Simulation summary

- surface reaction MoOCl4_ads → MoOCl3_ads + Cl_ads on Mo(110) with 14.3 × 10¹⁴ cm⁻² of preadsorbed Al, supercell area of 1.12 nm²: harmonic transition-state theory on RPBE//rev-vdW-DF2 (remark: it may split as it lands; may be too fast, as any rise to the separated fragments isn't counted) log10 of the rate constant of the forward reaction in s⁻¹ at 200 °C 9.6, log10 of the rate constant of the forward reaction in s⁻¹ at 300 °C 10.1, log10 of the rate constant of the forward reaction in s⁻¹ at 400 °C 10.4
- gas-phase dissociation AsMe2(OiPr) → AsMe2 + OiPr: PBE0-D3(BJ)//ωB97X-D3(BJ) (remark: not checked against measurements) 0 K bond dissociation energy 2.96 eV
- a-InGaZnO (In:Ga:Zn = 3:1:1), O atom (neighbours In at 2.04 Å (which has 4 O), In at 2.05 Å (6 O), In at 2.10 Å (5 O)), sample 6, generated by quenching, no defect introduced, smeared by 1 eV, energy axis anchored to the peak position measured for ZnO: r2SCAN with a full core hole (remark: such values missed their lab check; a learned potential made the glass) O K-edge absorption threshold (taken at a cross-section of 0.25 Mb) 531.74 eV, intensity-weighted mean energy of the O K-edge absorption (528–548 eV) 538.32 eV, 1st peak energy in O K-XANES (of 3 peaks) 533.3 eV, energy of the 2nd of 3 peaks in the O K-edge XANES 538.0 eV, E_peak (O K-edge absorption, peak 3 of 3) 547.1 eV
- solid Sc(C12H19N2)3 (C12H19N2 has SMILES CC(C)N=C(C#CC1CC1)[N-]C(C)C), molecular crystal, P-1, Z = 2 per primitive cell, hypothetical packing taken from the Ho analogue, ordered model of a disordered structure: rev-vdW-DF2 mass density 1.145 g cm⁻³